Within r²SCAN+rVV10, Fe3C(010) (Pnma) on top of Fe2O3(0001) (R-3c) is found to have a shortest distance across of 1.93 Å and an interface dipole of 0.61 eV.
Mo5Si3(110) (I4/mcm) on top of Sn2S3(001) (Pnma) was studied in r²SCAN+rVV10, where its shortest distance across equals 2.27 Å and its interface dipole equals -0.35 eV.
Within r²SCAN+rVV10, P42/mnm NiF2(110) on R-3m CuRhO2(10-14) is found to have a shortest distance across of 1.89 Å.
Ta2AlC(0001) (P63/mmc) on top of ZrGeTe4(010) (Cmc21) was studied in r²SCAN+rVV10, where its shortest distance across equals 2.65 Å and its interface dipole equals 0.75 eV.
Within r²SCAN+rVV10, SrGa4(112) (I4/mmm) on top of SiC(100) (F-43m) is found to have a shortest distance across of 1.96 Å and an interface dipole of -2.34 eV.
Within r²SCAN+rVV10, I4/mcm V5Si3(110) on Fm-3m Li2Se(110) is found to have a shortest distance across of 2.49 Å and an interface dipole of 1.33 eV.
Pm-3m HfRu(110) on P-3m1 ZrS2(0001) was studied in r²SCAN+rVV10, where its shortest distance across equals 2.34 Å and its interface dipole equals -0.88 eV.
Pm-3m YPd3(111) on Pnma SrCaSn(001) was studied in r²SCAN+rVV10, where its shortest distance across equals 2.72 Å and its interface dipole equals 1.57 eV.